First-principles data

PET-OMAD-S (machine-learned potential) gives Be4HfZr (space group C2/m) an energy of mixing from Be2Hf and Be2Zr in the P6/mmm structure of 0.898 meV/atom.